Calculated properties

We ran r2SCAN+rVV10 on YAg3Te3 in R-3 and found that its magnetic moment per atom is 0.00 μB/atom.